* SnIr2S5 (space group P2/m): r2SCAN+rVV10 elastic constant (C44) 10.7 GPa, elastic constant (C55) 24.3 GPa, elastic constant (C66) 60.1 GPa, elastic constant (C15) 3.3 GPa, elastic constant (C25) 8.3 GPa, elastic constant (C35) -2.5 GPa
* Li<sub>3</sub>MnFe<sub>2</sub>(BO<sub>3</sub>)<sub>3</sub> (space group P1): r2SCAN+U theoretical least direct gap 2.96 eV